Calculated properties

[HSE06@PBE] wurtzite SiGe [P6_3mc], (11-20) slab, 5.9 Å layer with hydrogen surface passivation: E_vac − E_CBM = 2.7 eV
[GGA-PBE] ScInSi2O7 [C2], Zn substituting for In, 1 in 4 (remark: doubtful: it includes the strain energy of another functional's geometry): substitution energy E_sub = 2.3 eV